Calculations on ferroelectric orthorhombic ZrO2 (temperature: 600) with r2SCAN yield a maximum directional lattice thermal conductivity at 600 K from the Boltzmann transport equation with r2SCAN of 5.32 W m⁻¹ K⁻¹, a lattice contribution to the thermal conductivity along the least conducting axis at 600 K, calculated by solving the BTE with the r²SCAN functional of 4.18 W m⁻¹ K⁻¹, a ratio of κL in the most conductive direction to that in the least conductive at 600 K (Boltzmann transport, r²SCAN) of 1.27, an isotopically pure average lattice thermal conductivity at 600 K (r2SCAN, BTE) of 4.73 W m⁻¹ K⁻¹, a r2SCAN BTE mode-averaged phonon linewidth normalized by frequency at 600 K of 4.0 % and a ratio of coherence conductivity κc to total lattice thermal conductivity κL at 600 K (BTE with the r2SCAN functional) of 17 %.

With r2SCAN, we obtain for monazite-type ThSiO4 (temperature: 600) a maximum directional lattice thermal conductivity at 600 K from the Boltzmann transport equation with r2SCAN of 2.58 W m⁻¹ K⁻¹, an isotopically pure average lattice thermal conductivity at 600 K (r2SCAN, BTE) of 2.21 W m⁻¹ K⁻¹, a four-phonon contribution to the total scattering rate of heat-carrying phonons at 600 K (BTE, r2SCAN) of 10 % and a phonon MFP at 50% of cumulative κL at 600 K from the Boltzmann transport equation with r2SCAN of 10.1 nm.

With r2SCAN, we obtain for Sr2AlVO6 [Fm-3m] (temperature: 600) a maximum directional lattice thermal conductivity at 600 K from the Boltzmann transport equation with r2SCAN of 4.67 W m⁻¹ K⁻¹, an isotopically pure average lattice thermal conductivity at 600 K (r2SCAN, BTE) of 4.67 W m⁻¹ K⁻¹, a four-phonon contribution to the total scattering rate of heat-carrying phonons at 600 K (BTE, r2SCAN) of 13 % and a phonon MFP at 50% of cumulative κL at 600 K from the Boltzmann transport equation with r2SCAN of 5.6 nm.

Calculations on brannerite-type MgV2O6 [C2/m] (temperature: 600) with r2SCAN yield a maximum directional lattice thermal conductivity at 600 K from the Boltzmann transport equation with r2SCAN of 4.46 W m⁻¹ K⁻¹, an isotopically pure average lattice thermal conductivity at 600 K (r2SCAN, BTE) of 3.23 W m⁻¹ K⁻¹, a four-phonon contribution to the total scattering rate of heat-carrying phonons at 600 K (BTE, r2SCAN) of 16 % and a phonon MFP at 50% of cumulative κL at 600 K from the Boltzmann transport equation with r2SCAN of 2.2 nm.

With r2SCAN, we obtain for Mg3V2O8 [Cmce] (temperature: 600) a maximum directional lattice thermal conductivity at 600 K from the Boltzmann transport equation with r2SCAN of 5.21 W m⁻¹ K⁻¹, an isotopically pure average lattice thermal conductivity at 600 K (r2SCAN, BTE) of 4.71 W m⁻¹ K⁻¹, a four-phonon contribution to the total scattering rate of heat-carrying phonons at 600 K (BTE, r2SCAN) of 8 % and a phonon MFP at 50% of cumulative κL at 600 K from the Boltzmann transport equation with r2SCAN of 17.6 nm.

With r2SCAN, we obtain for Lu4C3 [I-43d] (temperature: 600) a maximum directional lattice thermal conductivity at 600 K from the Boltzmann transport equation with r2SCAN of 2.48 W m⁻¹ K⁻¹, an isotopically pure average lattice thermal conductivity at 600 K (r2SCAN, BTE) of 2.48 W m⁻¹ K⁻¹, a four-phonon contribution to the total scattering rate of heat-carrying phonons at 600 K (BTE, r2SCAN) of 32 %, a phonon MFP at 50% of cumulative κL at 600 K from the Boltzmann transport equation with r2SCAN of 3.9 nm, a phononic thermal conductivity κph parallel to the crystallographic a axis at 600 K from the BTE at the r2SCAN level of 2.48 W m⁻¹ K⁻¹ and a b-axis lattice thermal conductivity at 600 K from the Boltzmann transport equation with r2SCAN of 2.48 W m⁻¹ K⁻¹.